- SnTi2C MAX phase: OFR2 density of states within about 0.4 eV of the Fermi energy 0.497 states/eV per atom
- BaKSb (space group P63/mmc): vdW-DF-C09 harmonic average of the effective mass of holes over crystal directions 0.153 m₀, isotropic shear modulus μ (Hill approximation) 15.73 GPa, Hill Young's modulus E_H 39.56 GPa, elastic stiffness constant C11 49.52 GPa, elastic stiffness constant C12 26.74 GPa, elastic stiffness constant C13 9.24 GPa
- EuLiTeH (space group P4/nmm): r2SCAN heat of formation -1.2 eV per atom
- InN (space group F-43m): r2SCAN isotropic shear modulus μ (Hill approximation) 55.32 GPa, Hill Young's modulus E_H 146.6 GPa, elastic stiffness constant C11 178.4 GPa, elastic stiffness constant C12 120.2 GPa, elastic stiffness constant C44 84.90 GPa, ν_H 0.325
- MnP-type PdGe (space group Pnma): HSE06 (remark: doubtful: it includes the strain energy of another functional's geometry) heat of formation -0.6 eV per atom
- BiSnTl (space group P3m1): r2SCAN density of states within about 0.4 eV of the Fermi energy 0.483 states/eV per atom
- D022 Pd3V (space group I4/mmm): BEEF-vdW magnetic moment per atom 0.2 μB per atom
- CuTiAu4 (space group Amm2), superlattice period 1 + 1: r2SCAN magnetic moment per atom 0.2 μB per atom
- RhSbS (space group P213): HSE06 heat of formation -0.8 eV per atom
- VB (space group Pnma): vdW-DF2 computed energy band gap 0.0 eV; vs observed: VB (Cmcm): band gap = 0 eV (metallic, no gap)
- CoNi3Se4 (space group P-43m): r2SCAN+rVV10 density of states within about 0.4 eV of the Fermi energy 0.691 states/eV per atom, spin polarization near the Fermi level 26.51 %, highest spin moment of any atom 1.642 Bohr magnetons, orbital contribution to the magnetic moment of the most magnetic element 0.063 Bohr magnetons
- LuHfMnNi2 (space group Pmmm), 1 + 1 superlattice: PET-OMat-S (machine-learned potential) cell volume per atom 16 Å³/atom